Computed values

Sc₂YLi₃S₃Te₃ (space group #157) was studied in HISS (remark: without LO-TO splitting), where its highest-frequency Γ mode without LO–TO splitting equals 396 cm-1.
Al₂PtRu₂Ti (space group #65) was studied in hybrid DFT (HSE06) (remark: without LO-TO splitting), where its highest-frequency Γ mode without LO–TO splitting equals 353 cm-1.